First-principles data

Task: estimate the r2SCAN+rVV10 result for WSe2 (P63/mmc) (2H polytype, in tension along [10-10], other stresses relaxed).
Answer: strain energy at 15% tensile strain 204.6 meV per atom, strain energy at 17.5% tensile strain 265.2 meV per atom, strain energy at 20% tensile strain 330.0 meV per atom, strain energy at 22.5% tensile strain 398.0 meV per atom, strain energy at 25% tensile strain 468.1 meV per atom and strain energy at 27.5% tensile strain 539.2 meV per atom

Q: What does r2SCAN meta-GGA give for an As dangling bond (backed by three Ga) with added OH near the interface of HfO2 on GaAs(110) (GaAs side of interface 2, the lower (110) face of GaAs against HfO2, 1.1 Å in) (remark: one site in one model; shallow levels aren't counted; a lower structure may be missing; the passivant doesn't stay bonded at the defect; the defect moves or rebonds away from this site; its depth differs with its charge)?
A: The preferred charge state in the p-type limit (Fermi level at the GaAs VBM) is -1 e and the favored charge state under n-type-limit conditions, EF = EC of GaAs is -2 e.

Q: What does r2SCAN meta-GGA give for cleavage along the (01-12) plane of TaN (P-6m2, No. 187) (WC prototype, cleavage through the 0.42 Å interlayer gap, complementary N and Ta terminations) (remark: r2SCAN probably overstates the clean faces' magnetism)?
A: The cohesive stress at a rigid separation of 0.15 Å is 40.6 GPa, the cohesive stress at a rigid separation of 0.3 Å is 62.4 GPa, the cohesive stress at a rigid separation of 0.45 Å is 71.3 GPa, the cohesive stress at a rigid separation of 0.52 Å is 72.2 GPa, the cohesive stress at a rigid separation of 0.6 Å is 71.3 GPa and the cohesive stress at a rigid separation of 0.8 Å is 62.9 GPa.

Q: What does RPBE//rev-vdW-DF2 give for SiH2(CH3)2* → SiH(CH3)2* + H* on Ni(111) (remark: not checked against measurements)?
A: The ΔEr (each adsorbed species calculated separately) is -1.24 eV.

Task: estimate the r2SCAN molecular dynamics result for the recoil ejection of HfCl from the surface of initially bare monoclinic HfO2(-111), then modified (O replaced by 2 Cl: 0.8 per nm²) (kick along the outward normal to the group HfCl as a whole with ligands that it shared with its neighbours, which has 6 Hf-O and 1 Cl-Hf bonds to the surface and whose Hf lies 2.45 Å below the highest atom, 1.31 nm² cell at 0 K) (remark: not checked against measurements).
Answer: kinetic energy left in the outward centre-of-mass motion of HfClO2 once free of the surface, estimated for a recoil of 30.68 eV 11.46 eV

Task: estimate the ωB97M-V//ωB97X-D3(BJ) result for the gas-phase electron-impact dissociative ionization e + BH2(NiPr2) → BH2⁺ + NiPr2 + 2e (remark: not checked against measurements).
Answer: thermochemical threshold at 0 K 13.79 eV

Task: estimate the rev-vdW-DF2 result for titanium at the coincidence interface joining Ru(0001) to a graphene bilayer (solute coverage of one atom per 0.82 nm², surface unit cells matched 13:16, relative rotation 13.9°, -1% and -1% strain on graphene) (remark: the same calculation in r2SCAN missed its lab check; an idealized interface, with no sites tried inside the graphene).
Answer: Rice–Wang ΔW_sep per solute atom (solute on the graphene fracture surface, < 0 if embrittling) 5.62 eV

Task: estimate the HSE06 on r2SCAN geometries result for a Ga atom (neighbours O at 1.84, 1.86 and 1.89 Å; H at 1.56 Å; nearest metal Zn at 2.77 Å; 1.56 Å from the defect) at an O vacancy with one H 3.8 Å away (charge -1; as H on metal; the missing O was bonded to 2 Ga and 1 Zn; the metals nearest to the vacant site are Zn at 1.7 Å, Ga at 1.8 Å, Zn at 2.1 Å, Zn at 2.4 Å and Zn at 2.8 Å) in amorphous Ga-Zn oxide (Ga:Zn = 1:2) (remark: such values missed their lab check; a learned potential made the glass; metals trap two of the electrons, and in HSE06 such forms are almost never as stable as charge +1; the sign means little, as η is near 1).
Answer: ⁷¹Ga quadrupolar coupling constant C_Q 25.7 MHz and asymmetry parameter η of the electric field gradient tensor 0.89

Q: What does r2SCAN meta-GGA give for a Si dangling bond (backed by two Si and one O) with Sb in place of the Si near the interface of Al2O3 on Si(001) (0.6 Å into the Si from interface 2, the lower (001) face of Si against Al2O3) (remark: one site in one model; shallow levels aren't counted)?
A: The single stable charge state over the full range of EF in the Si gap is -1 e.

Q: What does PBEsol on HSE06 geometries give for the complex formed by a Mg substitutional on B and an O substitutional on N (Mg_B–O_N) in h-BN (at the measured lattice, charge +1, spin 1/2, about Cs symmetry, nucleus: B with 3 N at 1.43 to 1.47 Å, 1.43 Å from the atom with the most spin, mean of 2 alike)?
A: The a_iso(¹¹B) is -0.30 MHz, the ¹¹B anisotropic hyperfine constant b (A∥ = a + 2b) is 3.99 MHz, the boron-11 quadrupole coupling constant (QCC) is 3.35 MHz and the integrated spin magnetization in the atom's Voronoi volume is 0.013 electrons.

Q: What does r2SCAN+rVV10 on rescaled r2SCAN geometries give for interstitial P in NbSi2 (P6222) (most stable site, P next to 4 Si and 4 Nb, P taken from P2 gas) (remark: not checked against measurements)?
A: The energy of solution ΔE_sol (ZPE not included) is 1.88 eV and the solution energy including r2SCAN zero-point energy is 1.92 eV.

Q: What does r2SCAN meta-GGA give for an O atom (bonded to 3 In and 1 Ga; 3.40 Å from the defect) at an O vacancy with one H 3.4 Å away (charge -1; as H on metal; the missing O was bonded to 2 In, 1 Ga and 1 Zn; the metals nearest to the vacant site are In at 1.9 Å, In at 1.9 Å, In at 2.5 Å, Zn at 2.5 Å and Ga at 3.3 Å) in amorphous oxide with a metal composition of In:Ga:Zn = 3:1:1 (remark: not checked against measurements; a learned potential made the glass; metals trap two of the electrons, and in HSE06 such forms are almost never as stable as charge +1; without the cell's charged background, about 0.2 eV higher per unit of positive charge; with the core hole its sign may differ)?
A: The initial-state chemical shift of the O 1s binding energy from its mean in the defect-free film is 0.04 eV and the initial-state O 1s core-level binding energy shift relative to the same atom in the defect-free structure is -0.11 eV.